First-principles data

r2SCAN+rVV10 run on a Ga dangling bond (backed by two As and one O) near the interface of Al2O3 on cation-terminated In0.5Ga0.5As(001), 0.5 Å into the In0.5Ga0.5As from interface 2, the lower cation-terminated (001) face of In0.5Ga0.5As against Al2O3, total charge 0, reaction: Ga• + H2 → Ga-H + H (remark: one path at one site in one model; the released atom ends up bonded, not free; not checked against measurements) finished: apparent reaction barrier measured from the isolated neutral dangling bond and gaseous H₂ = 0.88 eV, ΔE of reaction, isolated reactants to isolated products = 1.62 eV
RPBE run on Ga dangling bond back-bonded to three N atoms near the SiO₂/GaN(11̄00) interface, 0.7 Å into the GaN from interface 1, total charge 0, reaction: Ga• + H2 → Ga-H + H (remark: one path at one site in one model; a doubtful saddle; no saddle lies above both ends; not checked against measurements) finished: apparent reaction barrier measured from the isolated neutral dangling bond and gaseous H₂ = 1.90 eV
HSE run on N dangling bond (backed by three Ga) near the interface of Si₃N₄ on the polar faces of GaN, 0.8 Å into the GaN from interface 2, the N face, (000-1), of GaN against Si3N4, total charge 0, reaction: N• + H2 → N-H + H (remark: one path at one site in one model; the released atom ends up bonded, not free; not checked against measurements) finished: apparent reaction barrier measured from the isolated neutral dangling bond and gaseous H₂ = 0.43 eV, ΔE of reaction, isolated reactants to isolated products = -0.32 eV
HSE run on Ge dangling-bond defect of the Ge_2O≡Ge type near the interface of Al₂O₃ on Ge(001), 0.3 Å into the Ge from interface 2, the lower (001) face of Ge against Al2O3, total charge 0, reaction: Ge• + H2 → Ge-H + H (remark: one path at one site in one model; the released atom ends up bonded, not free; an end point may not be fully relaxed; more than one step, with one saddle converged; not checked against measurements) finished: apparent reaction barrier measured from the isolated neutral dangling bond and gaseous H₂ = 1.31 eV